Computed values

In2Al3As5 (space group R3m) was studied in GGA-PBE, where its CBM effective mass equals 0.07 m_e. PtK$_{2}$C$_{2}$ (space group P-3m1, No. 164) was studied in GGA-PBE, where its CBM effective mass equals 0.26 m_e. Within GGA-PBEsol, GaBi$_{2}$ScO$_{6}$ (space group R-3, No. 148) (biaxial ε$_{∥}$ = -2%, (0001) plane) is found to have a CBM effective mass of 0.43 m_e. ordered GeS$_{0.5}$Se$_{0.5}$ (space group Pmn2$_{1}$, No. 31) (biaxial ε$_{∥}$ = +0.8%, (010) plane) was studied in rev-vdW-DF2 (remark: doubtful), where its CBM effective mass equals 0.27 m_e. Within GGA-PBEsol, Ti$_{2}$HfBaO$_{7}$ (space group Imma, No. 74) (at p = 8 GPa) is found to have a CBM effective mass of 0.93 m_e. ordered In$_{1.5}$Al$_{0.5}$O$_{3}$ (space group R3, No. 146) (biaxial ε$_{∥}$ = +0.8%, (0001) plane) was studied in GGA-PBE, where its CBM effective mass equals 0.19 m_e. Within GLLB-SC, Al$_{2}$InPAs$_{2}$ (space group I-4m2, No. 119) (at p = 1 GPa) (remark: doubtful) is found to have a CBM effective mass of 0.17 m_e. cesium monosilicide (space group I4$_{1}$/acd, No. 142) (biaxial ε$_{∥}$ = +0.75%, (100) plane) was studied in GGA-PBEsol (remark: doubtful), where its CBM effective mass equals 0.52 m_e. ordered Mg$_{0.5}$Zn$_{0.5}$O (space group P3m1, No. 156) (biaxial ε$_{∥}$ = +3%, (0001) plane) was studied in GGA-PBE, where its CBM effective mass equals 0.26 m_e. Within GGA-PBEsol, ordered Cd$_{0.5}$Zn$_{0.5}$Te (space group P3m1, No. 156) is found to have a CBM effective mass of 0.07 m_e. HfZrS4 (space group P-3m1) was studied in PBE+D3(BJ), where its CBM effective mass equals 0.58 m_e. TaBiSn$_{2}$O$_{6}$ (space group R-3, No. 148) (fixed Pb$_{2}$BiTaO$_{6}$ cell) was studied in r²SCAN, where its CBM effective mass equals 1.29 m_e. Within PBE+D3, CdZn$_{4}$MgSe$_{6}$ (space group C2, No. 5) is found to have a CBM effective mass of 0.11 m_e. Within GGA-PBE, ordered NaTa$_{0.5}$Nb$_{0.5}$O$_{3}$ (space group R3, No. 146) ((0001) plane strained biaxially by +1.5%, remaining dimensions unchanged) (remark: doubtful: the k-points may have missed a band edge, or a crossing of bands) is found to have a CBM effective mass of 3.05 m_e. K4ZnP2 (space group C2221) was studied in GGA-PBEsol, where its CBM effective mass equals 0.25 m_e. BaSr2Hf3O9 (space group P-3m1) was studied in LAK, where its CBM effective mass equals 0.49 m_e.